| compound | system | functional | shortest Zr-Mo distance from the solute [Å] | net atomic charge of the Zr solute (Bader) [e] | Voronoi polyhedral volume of the Zr solute atom [Å3] |
|---|---|---|---|---|---|
| Zr at the Σ11 (332)[1-10] symmetric tilt grain boundary in bcc Mo | preferred segregation site, areal solute density 1/0.93 nm⁻² | r2SCAN | 2.78 | 1.29 | 19.0 |